clean TiN(100), full inhibitor layer of diethyl disulfide (bound by Et2S2 → 2 C2H5S*), 1.78 nm² cell, 2.8 molecules per nm² / r²SCAN+rVV10 (remark: its electronic state is in doubt) / average length of the S–Ti bonds anchoring the molecules to the surface: 2.55 angstrom / average Bader charge on each molecule's largest adsorbed fragment: -0.50 e / supercell dipole moment change from the uninhibited surface, positive when the positive end points to the vacuum: -0.81 e Å